According to r2SCAN, an O atom (bonded to 1 Ga and 2 Zn; 2.65 Å from the defect) at interstitial H (charge -1; as H on metal; nearest metals Zn at 1.7 Å, In at 2.0 Å, Zn at 2.4 Å, Ga at 3.2 Å and In at 3.2 Å) in amorphous In-Ga-Zn oxide (In:Ga:Zn = 4:2:3) (remark: such values missed their lab check; a learned potential made the glass; usually not the lowest form at this charge; the sign means little, as η is near 1) has an electric quadrupole coupling constant C_Q of the O-17 nucleus of 4.92 MHz and an electric field gradient asymmetry parameter of 0.96.